1. LiInSnO₄ in Pmc2₁, No. 26: r2SCAN meta-GGA conduction-band effective mass 0.30 m_0
2. LaAl2BiO6 in R32: GGA-PBEsol hole effective mass (harmonic mean over directions) 1.748 m_0
3. CdBr2 in R-3m, on the lattice of CdCl2: PBE+D3(BJ) softest optical mode frequency at q = 0 (negative if unstable) 95.73 cm⁻¹, mean high-frequency relative permittivity 4.726, long-wavelength index of refraction (isotropic average) 2.174 [measured: unstrained CdBr2 (R-3m): refractive index 1.866 (at 589 nm, least principal value)]
4. HfZr₄N₅ in C2/m, No. 12: r2SCAN meta-GGA density of states within about 0.2 eV of the Fermi energy 0.326 states/eV per atom
5. WTi₃Si₄ in Pm, No. 6, +1% uniaxial strain along [100], other dimensions held: GGA-PBEsol density of states within about 0.2 eV of the Fermi energy 0.566 states/eV per atom, total energy per atom referenced to zero strain 1.424 meV atom⁻¹, uniaxial tensile stress (negative in compression) 3.378 GPa
6. Y2Sc2InN5 in I4mm, +2% biaxial strain in the (001) plane: GGA-PBE total energy per atom referenced to zero strain 9.874 meV atom⁻¹, average in-plane stress (tensile positive) 5.603 GPa
7. lithium indium telluride in P4̄m2, No. 115: GGA-PBE softest optical mode frequency at q = 0 (negative if unstable) 44.47 cm⁻¹
8. titanium nitride, -1% biaxial strain in the (110) plane: r2SCAN meta-GGA density of states within about 0.2 eV of the Fermi energy 0.389 states/eV per atom, average v_F 7.549 10⁵ m/s
9. Al₂SeS in R3m, No. 160, R3m order with 0% unlike pairs: r2SCAN+D3(BJ) (remark: doubtful: it includes the strain energy of another functional's geometry) energy relative to the R3m ordering with 33% unlike pairs -0.142 meV atom⁻¹
10. Au3CuSn2 in Immm: rSCAN (remark: doubtful: it includes the strain energy of another functional's geometry) formation energy -0.06 eV atom⁻¹
11. PdNiZn2 in P4/mmm, -0.8% uniaxial strain along [110]: GGA-PBEsol density of states within about 0.2 eV of the Fermi energy 0.464 states/eV per atom, average v_F 5.331 10⁵ m/s
12. LaY4N5 in R-3m: GGA-PBE calculated E_gap 0.20 eV
13. arsenic pentafluoride in I4/m, No. 87: r2SCAN+D3(BJ) calculated E_gap 5.13 eV
14. ScGe₂SbSe₅ in P3m1, No. 156: rev-vdW-DF2 mass per unit volume 5.407 g/cm³, nearest-neighbor distance averaged over all atoms 2.745 angstrom, unit-cell edge length a 3.961 angstrom, c-axis lattice parameter 15.98 angstrom, average distance from the Se site to its first coordination shell 2.826 angstrom
15. gallium(II) sulfide, two-dimensional structure: GGA-PBE softest optical mode frequency at q = 0 (negative if unstable) 67.81 cm⁻¹
16. Pd5Co3Ni2 in Cmmm: DFT-LDA magnetic moment 0.87 μB per atom
17. niobium pentoxide in Cmmm, No. 65, +2.4% uniaxial strain along [100], other dimensions held: revPBE (remark: doubtful: it includes the strain energy of another functional's geometry) total energy per atom referenced to zero strain -7.238 meV atom⁻¹
18. hexagonal lithium phosphide: GGA-PBEsol formation energy -0.71 eV atom⁻¹
19. BaSrAsI in R3m, No. 160: PET-OMAD-S (machine-learned potential) elastic stiffness coefficient c44 15.37 GPa, ν_VRH 0.261, longitudinal sound velocity v_l (polycrystalline) 3.052 km s⁻¹, speed of sound (shear waves, polycrystal) 1.737 km s⁻¹, Debye temperature (elastic) 171.8 K
20. TiSnO₄ in Pnc2, No. 30, -2.4% uniaxial strain along [010]: GGA-PBE cell volume per atom 11.4 Å^3/atom
21. Y₂C₂N₄O in C2/c, No. 15: GGA-PBE unit-cell edge length a 12.86 angstrom, b lattice parameter 5.916 angstrom, c-axis lattice parameter 5.873 angstrom, mass per unit volume 4.196 g/cm³, nearest-neighbor distance averaged over all atoms 1.587 angstrom, β angle of the conventional unit cell 104.0 deg
22. SnYSbTe₄, two-dimensional structure, on the lattice of SnBiSbTe4: GGA-PBEsol conduction-band effective mass 0.22 m_0
23. CdZnTe₂ in P4̄m2, No. 115, -1.5% uniaxial strain along [100]: bond-order (force field) cell volume per atom 30.4 Å^3/atom
24. MgZnSe2 in R3m: DFT-LDA calculated min. direct gap 1.586 eV
25. ScGa2AlO6 in Cm, at 5 GPa: HSE06 hybrid DFT calculated min. direct gap 4.806 eV
26. L12 Pt3Pb in Pm-3m, on the lattice of Pt3Sn: GGA-PBE density of states at the Fermi level 0.301 states/eV per atom, average v_F 2.862 10⁵ m/s
27. Ge₂OF₂ in C2/m, No. 12, -1% biaxial strain in the (001) plane: rev-vdW-DF2 calculated min. direct gap 3.409 eV
28. YScInN₃ in P3m1, No. 156, +1.2% shear strain between [11-20] and [0001]: DFT-LDA (remark: doubtful) conduction-band effective mass 0.47 m_0
29. InGaP₂ in P3m1, No. 156: DFT-LDA calculated min. direct gap 0.571 eV [measured: Ga0.5In0.5P (alloy, F-43m): band gap 1.9 eV (298 K, direct, random alloy (disordered Ga/In))]
30. Mg₃GeO₄ in Cm, No. 8: mBJ calculated min. direct gap 3.650 eV
31. MgZn₂O₃ in Cc, No. 9, -4.5% uniaxial strain along [001]: MACE-MPA-0 (machine-learned potential) total energy per atom referenced to zero strain 9.034 meV atom⁻¹, uniaxial tensile stress (negative in compression) -5.068 GPa
32. NiSnBr₆ in R3, No. 146: r2SCAN0 calculated E_gap 3.73 eV